Computed values

r2SCAN+rVV10 gives palladium disulfide [P2₁/c, #14] a bulk elastic modulus of 49 GPa.
r2SCAN predicts that Sn₂GeTe₃ [P3₁, #144] has a bulk elastic modulus of 30 GPa.
r2SCAN predicts that LaCoN [P4₂/mmc, #131] has a bulk elastic modulus of 130 GPa.
r2SCAN gives Tb₄CuAl₁₂ [Im3̄m, #229] a bulk elastic modulus of 84 GPa.
r2SCAN+U gives SmCuO3 [Pnma] a bulk elastic modulus of 131 GPa.
r2SCAN+U predicts that Co3Mn7O11 [P1] has a bulk elastic modulus of 128 GPa.
r2SCAN+U predicts that Ba₈Sr₂Mg₂Ga₂OsTa₂W₃O₃₀ [Immm, #71] has a bulk elastic modulus of 157 GPa.
r2SCAN+rVV10 predicts that In₃GaSb₄ [P4̄3m, #215] has a bulk elastic modulus of 48 GPa.
r2SCAN gives YRuWO₆ [Pna2₁, #33] a bulk elastic modulus of 181 GPa.
r2SCAN predicts that LiBAs [P3̄m1, #164] has a bulk elastic modulus of 45 GPa.
r2SCAN gives La₄LuBiV₆O₂₄ [I4̄m2, #119] a bulk elastic modulus of 118 GPa.
r2SCAN predicts that Si₁₇C₁₈ [Cm, #8] has a bulk elastic modulus of 230 GPa.
r2SCAN gives CsCl₂F [Pnma, #62] a bulk elastic modulus of 14 GPa.
r2SCAN+rVV10 gives InPSe₂S₂ [C2, #5] a bulk elastic modulus of 25 GPa.
r2SCAN predicts that In₂WN₄ [Fd3̄m, #227] has a bulk elastic modulus of 204 GPa.
r2SCAN+rVV10 gives Ta2As [P4/nmm] a bulk elastic modulus of 141 GPa.